Computed values

r2SCAN meta-GGA run on GaAlP2 (P-4m2) finished: cell volume per atom = 20.4 Å^3/atom
DFT (PBEsol) run on CoTi4Si (I422) finished: cell volume per atom = 14.7 Å^3/atom
r2SCAN meta-GGA run on Zn5SSe3Te (R3m) finished: cell volume per atom = 23.2 Å^3/atom
r2SCAN meta-GGA run on BaB2SiO6 (R-3) finished: cell volume per atom = 11.0 Å^3/atom